Simulation summary

CuB6S3 (space group R-3) / DFT-PBE / calculated VBM–CBM gap: 0.50 eV
CdSiN2 (space group I-42d) / hybrid DFT (HSE06) / calculated VBM–CBM gap: 3.01 eV